According to HISS, Sr2AuAl7 (P4mm) has a DOS within ~0.4 eV of EF of 0.239 states/eV per atom.
According to DFT (r2SCAN), neutral interstitial Hf (Hf_i) in Hf12TiAl3 (P4/mmm) (32-atom simulation cell) has a DOS within ~0.4 eV of EF of 0.891 states/eV per atom.
At the mBEEF level, Zr substituting for Mo in α-MoB2 (P6/mmm) (5.56% Zr) shows a DOS within ~0.4 eV of EF of 0.466 states/eV per atom.
At the HSE06+D3(BJ) level, As on the S site (AsS) (site 6 of 6) in NbSnS3Se (P3m1) (substituted fraction x = 1/18) shows a DOS within ~0.4 eV of EF of 0.263 states/eV per atom.
According to DFT (r2SCAN), Cr on the Fe site (CrFe) (site 1 of 4) in Fe7Co (P4/mmm) (substituted fraction x = 1/28) (remark: doubtful) has a DOS within ~0.4 eV of EF of 0.493 states/eV per atom, a near-EF spin polarization of -29.24 %, a cell spin magnetic moment of 72.88 Bohr magnetons and a maximum spin magnetic moment on a single atom of 2.827 Bohr magnetons.
At the GAM level, TiAl2Cu2 (R-3m) shows a DOS within ~0.4 eV of EF of 0.670 states/eV per atom.
According to HSE06+D3(BJ), Au on the Ta site (AuTa) in 2Ha-TaSe2 (substituted fraction x = 1/8) (remark: doubtful: the cells may differ in a second way, such as a distortion that only some of them made, so their differences needn't come from the stated change) has a DOS within ~0.4 eV of EF of 0.270 states/eV per atom.
According to HSE12, vanadium on the Hf site in Ba2YHfO6 (Fm-3m) (substituted fraction x = 1/4) has a DOS within ~0.4 eV of EF of 0.182 states/eV per atom, a near-EF spin polarization of -81.25 %, a cell spin magnetic moment of 3 Bohr magnetons and a maximum spin magnetic moment on a single atom of 0.249 Bohr magnetons.
At the DFT (PBEsol) level, Bi on the Sn site (BiSn) (next to 4 Ge) in ordered Sn0.25Si0.25Ge0.5 (P3m1) (12.5% Bi-doped) shows a DOS within ~0.4 eV of EF of 0.180 states/eV per atom.
According to DFT (PBEsol), Li on the Ag site (LiAg) in Mg13Ag2 (P-1) (substituted fraction x = 1/6) (remark: doubtful) has a DOS within ~0.4 eV of EF of 0.353 states/eV per atom.
According to DFT (r2SCAN), Ga substituting for Ge (site 2 of 3) in ZrNi6Ge6 (P-31m) (1 in 18) has a DOS within ~0.4 eV of EF of 0.609 states/eV per atom.
According to BEEF-vdW, a neutral vacant Pt site (Va_Pt) in VPt2Pd6 (Fmmm) (27-atom simulation cell) has a DOS within ~0.4 eV of EF of 1.020 states/eV per atom.